Computed values

crystal & space group & system & method & remark & Seebeck coefficient at 900 K and a carrier concentration of 1e+18 cm⁻³ [μV K⁻¹] & Seebeck coefficient at 900 K and a carrier concentration of 1e+19 cm⁻³ [μV K⁻¹] & Seebeck coefficient at 900 K and a carrier concentration of 1e+20 cm⁻³ [μV K⁻¹] & Seebeck coefficient at 900 K and a carrier concentration of 1e+21 cm⁻³ [μV K⁻¹] \\
\hline
K$_2$PbBe$_2$F$_8$ & No. 166 & mobile electrons & r2SCAN + spin-orbit coupling & - & -787 & -588 & -390 & -186 \\
AsSeS & No. 4 & mobile electrons & r2SCAN + spin-orbit coupling & The undoped crystal's own electrons and holes change the coefficient by 10 μV/K or more up to 10¹⁸ per cm³ at 900 K, and the second set's often at heavier doping and lower temperature too. Those values hang on the gap, and on giving electrons and holes the same relaxation time. r2SCAN usually makes a gap too narrow. HSE06 gives these bands a gap of 1.90 eV & -711 & -524 & -327 & -142 \\
C$_4$H$_8$Li$_2$O$_8$ & No. 2 & mobile electrons & r2SCAN + spin-orbit coupling & The electrons are so heavy that they may hop rather than move in bands, which the calculation assumes & -746 & -547 & -348 & -143 \\
Zn3Se2S & Cc & holes & r2SCAN + spin-orbit coupling & - & 694 & 496 & 304 & 140 \\